DFT results

compound & space group & system & functional & remark & result \\
\hline
gaseous Hf(NMe2)2(NEtMe)⁺ & - & singlet, cation of: bis(dimethylamido)(ethylmethylamido)hafnium & ωB97X-D3(BJ) & - & zero-point energy 7.523 eV \\
clean (111) facet of Pt & - & reaction MoCl5 → MoCl4* + Cl* at a full inhibitor layer of bis(dimethylamino)dimethylsilane (bound by SiMe2(NMe2)2 → SiC6H17N2* + ½ H2; 1.2 per nm²), 1.67 nm² cell & r²SCAN+rVV10 & - & reacting Mo···Cl separation at the transition state 3.31 Å; reacting Mo···Pt separation at the transition state 2.52 Å; reacting Cl···Pt separation at the transition state 3.45 Å \\
dissociative attachment process e + SiH$_2$FCl → H⁻ + SiHFCl in the gas phase & - & - & B2GP-PLYP-D3(BJ)//ωB97X-D3(BJ) & not checked against measurements & thermochemical threshold at 0 K 3.39 eV \\
beta-silicon nitride & P6$_3$/m, no. 176 & $\mathrm{H_{i}}$–$\mathrm{O_{i}}$, net spin 0 μB at charge +1 and 1 μB at charge 0 & HISS & a lower electronic state was found; one charge is never the lowest (negative U); such values missed their lab check & E$_{em}$ for electron capture at q = +1 (vertical, if radiative) 0.53 eV; vertical valence-band-to-defect transition energy, initial charge +1 6.09 eV \\